{"compound": "thallium telluride Tl2Te5", "space_group": "I4/m, no. 87", "method": "PBE", "E_f [eV/atom]": -0.04}
{"compound": "Ge3C", "space_group": "Cm, no. 8", "method": "PET-OMat-S (machine-learned potential)", "E_f [eV/atom]": 0.45}
{"compound": "lutetium scandium nitride Lu3Sc2N5", "space_group": "R-3m, no. 166", "method": "PET-OMAD-S+D3(BJ) (machine-learned potential)", "E_f [eV/atom]": -1.94}
{"compound": "Cd4GeSiO8", "space_group": "I-4", "method": "r2SCAN", "remark": "doubtful: it includes the strain energy of another functional's geometry", "E_f [eV/atom]": -1.77}
{"compound": "ordered Mg0.5Cd0.5Te", "space_group": "P-4m2, no. 115", "method": "PBE", "E_f [eV/atom]": -0.66}
{"compound": "ordered Cd0.5Zn0.5S", "space_group": "R3m, no. 160", "method": "LDA", "E_f [eV/atom]": -0.77}
{"compound": "Ga3AlN3P", "space_group": "P3m1, no. 156", "method": "LDA", "E_f [eV/atom]": -0.62}
{"compound": "Hf2TiSiO8", "space_group": "I-4m2, no. 119", "method": "r2SCAN", "remark": "doubtful: it includes the strain energy of another functional's geometry", "E_f [eV/atom]": -3.51}
{"compound": "In3GaP4", "space_group": "Cm", "method": "vdW-DF-cx", "remark": "doubtful: it includes the strain energy of another functional's geometry", "E_f [eV/atom]": -0.22}
{"compound": "PbSnZr2O6", "space_group": "P4/mmm", "method": "SevenNet-0 (machine-learned potential)", "E_f [eV/atom]": -2.35}
{"compound": "ordered RuGe0.25Si0.75", "space_group": "R3, no. 146", "method": "r2SCAN", "remark": "doubtful: it includes the strain energy of another functional's geometry", "E_f [eV/atom]": -0.54}
{"compound": "lithium nickel platinum oxide LiNiPtO4", "space_group": "Pmc21, no. 26", "method": "PBE+U", "E_f [eV/atom]": -1.34}
{"compound": "cubic PbTiO3", "system": "started as Pmmm", "method": "PBE", "E_f [eV/atom]": -2.29, "expt.": "PbTiO3 (macedonite, P4mm): formation enthalpy -1198.7 kJ/mol (298.15 K)"}
{"compound": "Cr2Te2P", "system": "sheet", "method": "PET-OMat-S (machine-learned potential)", "remark": "not the ground state", "E_f [eV/atom]": -0.23}
{"compound": "W2NbS4Se2", "space_group": "Cm, no. 8", "method": "PBE+D3(BJ)", "E_f [eV/atom]": -0.90}
{"compound": "ordered MgS0.2Te0.8", "space_group": "R3m, no. 160", "method": "LDA", "E_f [eV/atom]": -0.93}
{"compound": "Cd2SeTe", "space_group": "R-3m", "method": "PBEsol", "E_f [eV/atom]": -0.35}
{"compound": "molybdenum thallium nitride Mo3TlN", "space_group": "Pm-3m, no. 221", "method": "PET-OMat-S (machine-learned potential)", "E_f [eV/atom]": 0.11}
{"compound": "vanadium molybdenum arsenide VMoAs2", "space_group": "P-6m2, no. 187", "method": "PBEsol", "remark": "doubtful: it includes the strain energy of another functional's geometry", "E_f [eV/atom]": -0.11}
{"compound": "intermetallic Ni2Cu", "space_group": "I4/mmm, no. 139", "method": "RPBE", "remark": "doubtful: it includes the strain energy of another functional's geometry", "E_f [eV/atom]": 0.05}
{"compound": "ruthenium palladium nickel germanide RuPdNi2Ge4", "space_group": "Pm, no. 6", "method": "PBE", "remark": "doubtful: it includes the strain energy of another functional's geometry", "E_f [eV/atom]": -0.29}
{"compound": "TaNbC2", "space_group": "P-6", "method": "PBE", "E_f [eV/atom]": -0.14}
{"compound": "Gd6CdSi2Te14", "space_group": "P3, no. 143", "method": "PBE+U", "E_f [eV/atom]": -1.19}
{"compound": "Sn3SSeTe", "space_group": "Imm2, no. 44", "method": "PBEsol", "E_f [eV/atom]": -0.38}